Calculated properties

r2SCAN run on gallium substituting for indium near the interface of amorphous HfO2 on amorphous In2O3, a-In2O3 side of interface 1, d = 3.1 Å (remark: one site in one model; a metastable level in HSE06; the glass itself may hold the carrier; the same calculation in HSE06 missed its lab check) finished: trap energy ET − EV for the +2/+1 transition, with respect to the a-In2O3 valence band = 1.11 eV, trap energy ET − EV for the +1/0 transition, with respect to the a-In2O3 valence band = 0.44 eV